Crystal & Space group & Functional & Result \\
\hline
ZrH2Si2O5 & C2 & r2SCAN+D4 & theoretical density 2.41 g cm⁻³; E_compound − E_competing phases 189 meV atom⁻¹ \\
NaYMn2O6 & Pmc21 & r2SCAN meta-GGA & theoretical density 5.22 g cm⁻³; E_coh 5.38 eV atom⁻¹ \\